Calculations on Si migration along O-Si⁴⁺-O at the Si(110)/SiO2 interface under -0.1% strain (model A, around site 12, Si-O-Si angles 131° and 129°) with HSE06 (VASP, on a learned potential's structure, mesh: 2) yield a formation energy E_f relative to the atom in bulk crystalline Si of 3.90 eV.
With LDA (CP2K, on a learned potential's structure, f shell: True), we obtain for a Σ3(112) grain boundary in W with H at interstitial sites 1 and 3 an area-specific resistance of 1.098 fΩ m².